Simulation summary

When tetragonal HfPtPd$_2$ (P4/mmm, no. 123) is calculated with DFT (PBEsol) (remark: without LO-TO splitting), the highest Γ-point phonon frequency is 202 cm-1.
When cubic SrHg$_3$F$_8$ (Pm$\bar{3}$m, no. 221) is calculated with DFT (PBEsol), the cell volume per atom is 14.7 Å³/atom.
We ran DFT (PBEsol) on Mn3Ir (Pm-3n) (remark: not the ground state) and found that its net magnetic moment μ is 0.79 μ_B/atom.
We ran DFT (PBEsol) on orthorhombic TiCu$_4$Al (Cmmm, no. 65) and found that its calculated electronic band gap is 0.00 eV.
When tetragonal TiTaO$_4$ (I4$_1$md, no. 109) is calculated with optB86b-vdW, the average DOS within approximately ±0.4 eV of the Fermi level is 0.455 states/eV per atom, the electron spin polarization in an energy window around E$_F$ is 65.23 % and the maximum site-projected spin moment is 0.753 μB.
When thortveitite-type Co$_2$P$_2$O$_7$ is calculated with PBEsol+SOC, the maximum site-projected spin moment is 2.642 μB and the largest absolute orbital contribution to an atom's magnetic moment is 0.286 μB.
When tetragonal Sc$_3$CoPt$_2$ (P4/mmm, no. 123) is calculated with BLYP, the cell volume per atom is 17.9 Å³/atom.
We ran PET-OMAD-S (machine-learned potential) on orthorhombic B$_2$NP (Pmc2$_1$, no. 26) (remark: without LO-TO splitting) and found that its highest Γ-point phonon frequency is 912 cm-1.
When monoclinic GdSbO$_4$ (P2/c, no. 13) is calculated with HSE06 hybrid DFT, the m$_e$* is 0.43 m₀.
When rhombohedral InGa$_4$P$_2$Bi$_3$ (R3m, no. 160) is calculated with HSE06 hybrid DFT, the cell volume per atom is 28.2 Å³/atom.
We ran BEEF-vdW on monoclinic Cs$_2$OsO$_2$Cl$_4$ (C2/m, no. 12) (remark: doubtful) and found that its m$_e$* is 8.20 m₀.
When tetragonal NiCuIn$_4$ (P4/mmm, no. 123) is calculated with r2SCAN meta-GGA, the cell volume per atom is 20.1 Å³/atom.